Simulation summary

GGA-PBE predicts that an AlCuNCl(112̄0) slab [P3m1] (6.5 Å film) has a surface energy of 0.76 J/m2.
GGA-PBEsol gives a neutral Te-on-Bi antisite defect (Te_{Bi}) (site 1 of 3) in a sheet of Bi₃SbTe₆ (20-atom cell) a height between the outermost atoms of 7.527 Å, a mean outward shift of the defect site's first shell of neighbours of 0.017 Å and a largest shift of a host atom of 0.427 Å.
PBE+D3(BJ) gives a sheet of YCl3 [C2/m] (2 layers) a cleavage energy of 0.16 J/m2.
GGA-PBE gives AlGa₂As₂Sb [P3m1] (remark: doubtful) an elastic constant C44 of 31.28 GPa, a Poisson's ratio (Hill average) of 0.274, a Vickers hardness (empirical estimate) of 4.587 GPa, a longitudinal speed of sound in a polycrystal of 4.562 km/s, a transverse speed of sound in a polycrystal of 2.544 km/s and an elastic Debye temperature of 285.3 K.
LDA gives an atomically thin sheet of BiSb₃Te₆ [Cm] (1 layer) an ionization energy of 5.28 eV.
PW91 predicts that BiIn₂Pd₂ [P3m1] has a density of states within about 0.4 eV of the Fermi level of 0.428 states/eV per atom.
GGA-PBEsol predicts that Sc on the Zr site (Sc_{Zr}) in TaZrBa₂O₆ [Fm3̄m] (1 in 4) has a substitution energy of -0.96 eV.
LDA predicts that Mo₅Ta₃ [Im3̄m] has a formation energy of -0.16 eV/atom.
LDA predicts that Lu2LaYB16 [Pm] (remark: doubtful: it includes the strain energy of another functional's geometry) has a formation energy of -0.58 eV/atom.
GGA-PBEsol predicts that a BiPb(0 1 0) slab [P2₁/m] (4.5 Å film) has a density of states within about 0.2 eV of the Fermi level of 0.411 states/eV per atom.
PET-MAD-S 1.6 (machine-learned potential) predicts that Pb₂Ge₂SeS₂Te₃ [Cm] has a formation energy of -0.19 eV/atom.
GGA-PBE gives an anatase titanium dioxide(1 1 0) slab [I4₁/amd] (12.0 Å film) an ionization energy of 6.74 eV. In experiments on TiO2 (anatase, I41/amd), the ionisation energy is 7.3 eV (valence band maximum relative to vacuum).
PET-OMAD-S (machine-learned potential) predicts that sodium bismuth fluoride [R3̄m] has a volume of 15.2 Å³/atom.
EAM (force field) gives the (001) surface of AgZr2 [I4/mmm] (6.1 Å film) a surface energy of 1.95 J/m2.
GGA-PBE predicts that Sc4C3N [Pm-3m] has a density of states within about 0.4 eV of the Fermi level of 0.583 states/eV per atom.
PBE+D3(BJ) predicts that an atomically thin sheet of ZnTa₂S₄ [P3̄m1] (1 layer) has a formation energy of -0.93 eV/atom.
PET-OMat-S (machine-learned potential) gives P on the C site (P_{C}) (site 3 of 10) in TiSiC₂ [Cm] (1 in 20) a substitution energy of 0.74 eV.
PW91 gives an Ir₂Co(0001) slab [P3̄m1] (6.4 Å film) (remark: doubtful: it includes the strain energy of another functional's geometry) a surface energy of 2.01 J/m2.
r2SCAN+D3(BJ) predicts that Te on the Cl site (Te_{Cl}) in a sheet of scandium chloride (1 in 24) (remark: doubtful) has an ionization energy of 6.85 eV.
r²SCAN gives an Al₃GaIn₂P₃As₃(0 1 0) slab [Cm] (6.1 Å film) a mean distance to the nearest neighbour of 2.393 Å, a distance between the film's outermost nuclei of 4.498 Å and a shortest distance between two atoms of 2.313 Å.
GGA-PBEsol predicts that a (111) film of NiSi2 (about 9 Å thick, with V for the outermost Si) has a density of states within about 0.2 eV of the Fermi level of 0.714 states/eV per atom, a spin polarisation near the Fermi level of 68.84 % and a largest spin moment on one atom of 1.141 μB.
revTPSS gives a neutral As monovacancy (V_{As}) in lautite (CuAsS) [Pnma] (24-atom cell, from the pure elements) (remark: doubtful: it includes the strain energy of another functional's geometry) a formation energy of 1.15 eV.
r²SCAN gives GaInSe₂ [R3m] a mean electron effective mass of 0.11 m_e.
r²SCAN gives a SnGeSTe(0 1 0) slab [Cm] (8.4 Å film) an ionization energy of 4.92 eV.
PBEsol0 gives I substituting for S (site 1 of 2) in In3GaSe2S2 [P3m1] (12.5% I) a theoretical widest gap near the Fermi level of 0.768 eV and a theoretical gap between filled and empty levels of 0.000 eV.
PBE+D3(BJ) predicts that Sn₂S₃Se [R3̄m] has a formation energy of -0.50 eV/atom.
PET-OMat-S (machine-learned potential) gives a MoNb(1 1 0) slab [Pm3̄m] (9.1 Å film) a surface energy of 2.53 J/m2.
revPBE+D3(BJ) predicts that an alpha-magnesium bismuthide(112̄0) slab (9.4 Å film) has an electron affinity of 3.68 eV.
r2SCAN+rVV10 gives BiGaBa₆O₂ [P4/mmm] a density of states within about 0.4 eV of the Fermi level of 0.388 states/eV per atom.
PET-OMAD-S (machine-learned potential) predicts that Sb on the As site (Sb_{As}) in NbTaAsP [Imm2] (1 in 9) has a substitution energy of 1.52 eV.
GGA-PBE predicts that CoRh [P6̄m2] (under +2% of biaxial strain in the (0001) plane) has a density of states within about 0.4 eV of the Fermi level of 1.233 states/eV per atom, a spin polarisation near the Fermi level of -11.02 % and a largest spin moment on one atom of 1.895 μB.
LDA predicts that W₃TeS₅ [Cm] has a hole mass (harmonic mean over directions) of 0.747 m_e.